With ωB97M-V//ωB97X-D3(BJ), we obtain for the gas-phase dissociation GeN⁻ → Ge⁻ + N (parent molecule: germanium mononitride) (remark: not checked against measurements; unsure, as CCSD(T) disagrees) a 0 K dissociation energy of 4.91 eV.
Calculations on the gas-phase dissociation GaF3(OMe2)⁺ (in loosely held pieces) → GaF3 + Me2O⁺ with ωB97M-V//ωB97X-D3(BJ) (remark: not checked against measurements) yield a 0 K dissociation energy of 0.35 eV.
Calculations on the breakup of the free negative ion SiFI₂⁻ into SiFI⁻ and I fragments with ωB97M-V//ωB97X-D3(BJ) (remark: not checked against measurements) yield a 0 K dissociation energy of 3.35 eV.
Calculations on the gas-phase dissociation AlMe2(CH2Ph)⁻ → AlMe2 + CH2Ph⁻ with ωB97M-V//ωB97X-D3(BJ) (remark: not checked against measurements) yield a 0 K dissociation energy of 2.36 eV.
Calculations on the gas-phase dissociation SnMe3(SiH3)⁺ → SnMe3 + SiH3⁺ with ωB97M-V//ωB97X-D3(BJ) (remark: not checked against measurements) yield a 0 K dissociation energy of 2.50 eV.
Calculations on the gas-phase dissociation SiMe2(vinyl)⁻ → SiMe(vinyl) + CH3⁻ with ωB97M-V//ωB97X-D3(BJ) (remark: not checked against measurements) yield a 0 K dissociation energy of 3.52 eV.
With ωB97M-V//ωB97X-D3(BJ), we obtain for the gas-phase dissociation IrHF3⁺ → IrHF2 + F⁺ (remark: not checked against measurements) a 0 K dissociation energy of 10.00 eV.
With ωB97M-V//ωB97X-D3(BJ), we obtain for the TaHF₃⁺ + H dissociation channel of the isolated, rearranged TaH₂F₃⁺ ion (remark: not checked against measurements) a 0 K dissociation energy of 1.46 eV.
Calculations on the gas-phase dissociation MgMe(NH2)⁻ → MgMe⁻ + NH2 with ωB97M-V//ωB97X-D3(BJ) (remark: not checked against measurements; the ion is at best metastable) yield a 0 K dissociation energy of 2.80 eV.
Calculations on the gas-phase dissociation GeMe(vinyl)⁻ → GeMe⁻ + C2H3 with ωB97M-V//ωB97X-D3(BJ) (remark: not checked against measurements) yield a 0 K dissociation energy of 3.17 eV.
Calculations on the gas-phase dissociation Al(MeCp)Me2⁺ → AlMe2 + MeCp⁺ with ωB97M-V//ωB97X-D3(BJ) (remark: not checked against measurements; a ground state's spin is unsure) yield a 0 K dissociation energy of 3.83 eV.
With ωB97M-V//ωB97X-D3(BJ), we obtain for the gas-phase dissociation ZnCl(OiPr)⁺ → Zn(OiPr) + Cl⁺ (remark: not checked against measurements; the ion is at best metastable) a 0 K dissociation energy of 8.13 eV.
With ωB97M-V//ωB97X-D3(BJ), we obtain for the gas-phase dissociation Mo(NtBu)2(OH)⁻ → Mo(NtBu)(OH)⁻ + NtBu (remark: not checked against measurements) a 0 K dissociation energy of 4.81 eV.
With ωB97M-V//ωB97X-D3(BJ), we obtain for the gas-phase dissociation MoFCl4⁻ → MoFCl3⁻ + Cl (remark: not checked against measurements) a 0 K dissociation energy of 3.40 eV.
Calculations on the gas-phase dissociation MnMe2⁻ → MnMe⁻ + CH3 with ωB97M-V//ωB97X-D3(BJ) (remark: not checked against measurements) yield a 0 K dissociation energy of 2.46 eV.
With ωB97M-V//ωB97X-D3(BJ), we obtain for the gas-phase dissociation AlH2⁺ → AlH + H⁺ (remark: not checked against measurements) a 0 K dissociation energy of 8.41 eV.
With ωB97M-V//ωB97X-D3(BJ), we obtain for the gas-phase dissociation SnMeBr3⁻ → SnMeBr2 + Br⁻ (remark: not checked against measurements) a 0 K dissociation energy of 1.85 eV.
With ωB97M-V//ωB97X-D3(BJ), we obtain for MoCl₃(NH₂)⁺ → MoCl₂(NH₂)⁺ + Cl (gas phase) (remark: not checked against measurements) a 0 K dissociation energy of 3.50 eV.
Calculations on the gas-phase dissociation SiF2(NCO)⁻ → SiF(NCO)⁻ + F with ωB97M-V//ωB97X-D3(BJ) (remark: not checked against measurements) yield a 0 K dissociation energy of 6.47 eV.
Calculations on the gas-phase dissociation Ga(O2CH)⁺ → Ga⁺ + O2CH with ωB97M-V//ωB97X-D3(BJ) (remark: not checked against measurements) yield a 0 K dissociation energy of 1.37 eV.
With ωB97M-V//ωB97X-D3(BJ), we obtain for the gas-phase dissociation Mo(NtBu)2Br⁻ → Mo(NtBu)2⁻ + Br (remark: not checked against measurements) a 0 K dissociation energy of 4.46 eV.
Calculations on the gas-phase dissociation GaCl2(NHtBu)⁺ → GaCl(NHtBu)⁺ + Cl with ωB97M-V//ωB97X-D3(BJ) (remark: not checked against measurements; the ion is at best metastable) yield a 0 K dissociation energy of 2.58 eV.
With ωB97M-V//ωB97X-D3(BJ), we obtain for the gas-phase dissociation Cu(hfac)⁺ → Cu + hfac⁺ (rearranged) (hfac: hexafluoroacetylacetonato) (remark: not checked against measurements; the double hybrid and the other functionals disagree) a 0 K dissociation energy of 4.85 eV.
Calculations on the gas-phase dissociation PhCHO⁺ → Ph + HCO⁺ (parent molecule: benzaldehyde) with ωB97M-V//ωB97X-D3(BJ) (remark: not checked against measurements) yield a 0 K dissociation energy of 3.05 eV.
Calculations on the breakup of the free negative ion IrH(CO)₄⁻ into Ir(CO)₄⁻ and H fragments with ωB97M-V//ωB97X-D3(BJ) (remark: not checked against measurements; far from the other functionals) yield a 0 K dissociation energy of 0.87 eV.
Calculations on the gas-phase dissociation SiCl3(OCH2CF3)⁺ → SiCl3 + OCH2CF3⁺ (rearranged) with ωB97M-V//ωB97X-D3(BJ) (remark: not checked against measurements) yield a 0 K dissociation energy of 1.87 eV.
With ωB97M-V//ωB97X-D3(BJ), we obtain for the gas-phase dissociation Ga(C5Me5)Me⁺ → Ga(C5Me5) + CH3⁺ (remark: not checked against measurements) a 0 K dissociation energy of 5.25 eV.
Calculations on the gas-phase dissociation C4F10⁻ (much stretched) → CF3CFCF2CF3 + F⁻ (parent molecule: decafluorobutane) with ωB97M-V//ωB97X-D3(BJ) (remark: not checked against measurements) yield a 0 K dissociation energy of 1.61 eV.
Calculations on the unimolecular gas-phase decomposition of the rearranged FeH₂ monocation to FeH + H⁺ with ωB97M-V//ωB97X-D3(BJ) (remark: not checked against measurements; unsure, as CCSD(T) disagrees) yield a 0 K dissociation energy of 8.56 eV.
Calculations on the gas-phase dissociation V(SiH3)3⁺ (rearranged) → V(SiH3)2 + SiH3⁺ with ωB97M-V//ωB97X-D3(BJ) (remark: not checked against measurements) yield a 0 K dissociation energy of 3.83 eV.
Calculations on the gas-phase dissociation ZnHPh⁺ → ZnH⁺ + Ph with ωB97M-V//ωB97X-D3(BJ) (remark: not checked against measurements) yield a 0 K dissociation energy of 2.61 eV.
With ωB97M-V//ωB97X-D3(BJ), we obtain for the gas-phase dissociation Se(NEtMe)(OH)⁻ → Se(NEtMe)⁻ + OH (remark: not checked against measurements) a 0 K dissociation energy of 1.36 eV.